Computed values

r²SCAN predicts that a (20-1) slab of Ge3Se4 (C2/m, monoclinic) has a γ_surf of 0.1 J/m2. r²SCAN gives a (011) slab of TaHf6ScGe16 (Cmm2, orthorhombic) (remark: on the second side of (011), next to Ta) a r2SCAN H2* dissociation barrier of 0.13 eV.